Calculated properties

crystal & symmetry & functional & remark & result \\
\hline
LuAcS3 & Pnma & r²SCAN+rVV10 & - & m$_h$* along the heaviest direction 1.35 m₀; VB1–VB2 splitting at the VBM 0.13 eV; smallest separation ΔE$_{min}$ to the next band for near-edge hole states 0.06 eV; abs(E$_v$↑ − E$_v$↓) 0.00 eV \\
Al$_2$BeCuLiS$_5$ & P2$_1$ & r2SCAN & or more & m$_h$* along the heaviest direction 50 m₀ \\
ZnCa$_2$O$_3$ & Cmc2$_1$ & r2SCAN & or more & m$_h$* along the heaviest direction 50 m₀ \\
PbSO$_4$F$_2$ & P2$_1$/c & r²SCAN+rVV10 & or more & m$_h$* along the heaviest direction 50 m₀ \\
ordered Mg$_{0.5}$Cd$_{0.5}$Te & I$\bar{4}$2d & r²SCAN+rVV10 & - & m$_h$* along the heaviest direction 0.78 m₀; VB1–VB2 splitting at the VBM 0.01 eV; smallest separation ΔE$_{min}$ to the next band for near-edge hole states 0.00 eV; abs(E$_v$↑ − E$_v$↓) 0.00 eV \\
Ga3AlO6 & Pna21 & r²SCAN+rVV10 & - & m$_h$* along the heaviest direction 25.18 m₀; VB1–VB2 splitting at the VBM 0.02 eV \\
AlAuY$_2$O$_5$ & P$\bar{6}$m2 & r2SCAN & or more & m$_h$* along the heaviest direction 50 m₀ \\
Sc$_4$AuZn$_8$Ag$_3$O$_{16}$ & P$\bar{3}$m1 & r2SCAN & or more & m$_h$* along the heaviest direction 50 m₀ \\